Calculated properties

W2Se3Te, two-dimensional (2D) nanosheet, biaxially strained in plane by +3.2% by WC (remark: doubtful) => hole mass (harmonic mean over directions) 2.116 m_e
HfTi3O8 (space group Immm), +0.75% biaxial strain in the (001) plane by GFN1-xTB (tight binding) => hole mass (harmonic mean over directions) 0.815 m_e, energy relative to the unstrained cell 1.239 meV/atom, mean in-plane stress, positive in tension 2.694 GPa
TlCuO (space group Cmcm) by GGA-PBE (remark: doubtful: it relaxed to a cell whose proportions differ from the given one's by over 8%) => hole mass (harmonic mean over directions) 1.151 m_e
trigonal CdZnSe2 (space group P3m1) by GGA-PBEsol (remark: doubtful: the differences between the cells may be largely numerical noise or rounding) => hole mass (harmonic mean over directions) 0.194 m_e
trigonal TiSiC2 (space group P3m1) by GGA-PBE => hole mass (harmonic mean over directions) 1.568 m_e, shear modulus (Hill average) 77.28 GPa, Young's modulus (Hill average) 202.9 GPa, elastic constant C11 329.1 GPa, elastic constant C12 109.8 GPa
tetragonal CdSnO2 (space group P4mm) by LDA => hole mass (harmonic mean over directions) 0.841 m_e
hieratite (K2SiF6), under uniaxial strain of +1.6% in the [001] direction, other dimensions fixed by BLYP (remark: doubtful) => hole mass (harmonic mean over directions) 5.385 m_e
InSc3Al2N6 (space group P3m1) by BLYP => hole mass (harmonic mean over directions) 0.921 m_e
tetragonal Cs2ClBr (space group P4mm), (001)-plane biaxial strain: -1.5% by GGA-PBEsol (remark: doubtful) => hole mass (harmonic mean over directions) 1.742 m_e
trigonal SnSi4C5 (space group P3m1) by GGA-PBE => hole mass (harmonic mean over directions) 0.604 m_e
monoclinic Si3CO8 (space group C2), (001) biaxial strain, ε_∥ = +1.5%, ε_⊥ = 0 by GLLB-SC => hole mass (harmonic mean over directions) 2.592 m_e
tetragonal Sn2ZrTiO6 (space group P4mm) by PW91 => hole mass (harmonic mean over directions) 0.543 m_e